First-principles data

[DFT-r2SCAN] HoPd2Sn in Fm-3m (remark: 4f moments left out): net magnetic moment = 0.00 μB/atom
[DFT-HSE06] CsNbTeO₆ in No. 91: net magnetic moment = 0.00 μB/atom
[r²SCAN+rVV10] PdP₄F₁₂ in No. 217: net magnetic moment = 0.00 μB/atom
[r²SCAN+rVV10] CsTcO₂F₄ in No. 8: net magnetic moment = 0.00 μB/atom
[DFT-r2SCAN] sodium molybdenum boride (NaMo₃B₈) in No. 12: net magnetic moment = 0.00 μB/atom
[DFT-r2SCAN] iron arsenide (FeAs₃) in No. 2: net magnetic moment = 0.00 μB/atom
[DFT-r2SCAN] KLa₂Sb₃O₁₁ in No. 201: net magnetic moment = 0.00 μB/atom
[DFT-HSE06] magnesium cadmium sulfide (MgCdS₂) in No. 92: net magnetic moment = 0.00 μB/atom
[DFT-r2SCAN] HfIr₅Ga₂ intermetallic in No. 139: net magnetic moment = 0.00 μB/atom
[DFT-r2SCAN] Rb₂Zn₂ThSe₃S₂ in No. 63: net magnetic moment = 0.00 μB/atom
[DFT-HSE06] ZnSn(BO₃)₂ in No. 148: net magnetic moment = 0.00 μB/atom
[r²SCAN+rVV10] sodium silver selenide (Na₄Ag₂Se) in No. 122: net magnetic moment = 0.00 μB/atom
[DFT-r2SCAN] MnAu₃Sn₄ intermetallic in No. 156: net magnetic moment = 0.54 μB/atom
[r²SCAN+U] CaNiO3 in P6322: net magnetic moment = 0.00 μB/atom
[DFT-r2SCAN] Ca₃Ga₃SbSi₂O₁₄ in No. 150: net magnetic moment = 0.00 μB/atom
[r²SCAN+rVV10] RaLaSiO2N2H in Pnma: net magnetic moment = 0.00 μB/atom
[DFT-r2SCAN] barium bismuth oxide (BaBi₂O₆) in No. 162: net magnetic moment = 0.00 μB/atom
[r²SCAN+rVV10] MnP-type ZrTe: net magnetic moment = 0.00 μB/atom
[DFT-r2SCAN] Zn₂In₄Se₇S in No. 160: net magnetic moment = 0.00 μB/atom
[DFT-r2SCAN] Ti₂CrOs₃ intermetallic in No. 164: net magnetic moment = 0.00 μB/atom
[DFT-HSE06] NaCuHgHfO₄ in No. 10: net magnetic moment = 0.00 μB/atom
[r²SCAN+rVV10] hafnium germanide (HfGe₂) in No. 180: net magnetic moment = 0.00 μB/atom
[DFT-r2SCAN] Li₂MgGeSe₄ in No. 121: net magnetic moment = 0.00 μB/atom
[r²SCAN+rVV10] W3Mo22S47 in P31m (remark: the magnetic order is undecided): net magnetic moment = 0.03 μB/atom